[PET-OMAD-S (machine-learned potential)] ordered Zr0.5Ti0.5O2 (space group Cmmm, No. 65), +1.5% shear, axes [100] and [010]: strain energy per atom = 0.308 meV/atom, shear stress component = 0.578 GPa
[SevenNet-l3i5 (machine-learned potential)] GaAlO3 (space group Cm, No. 8), +4.5% strain along the [100] axis, no transverse cell relaxation: strain energy per atom = 14.01 meV/atom, uniaxial stress σ (positive in tension) = 9.295 GPa
[MACE-MPA-0+D3(BJ) (machine-learned potential)] α-KHF2 (space group I4/mcm), +1.5% uniaxial strain along [110]: strain energy per atom = 0.600 meV/atom, uniaxial stress σ (positive in tension) = 0.926 GPa
[PET-OMat-S (machine-learned potential)] Fe3Co8Pd (space group P2/m, No. 10), under biaxial strain of -2% in the (010) plane: strain energy per atom = 5.208 meV/atom, mean in-plane stress σ∥ (positive = tensile) = -3.927 GPa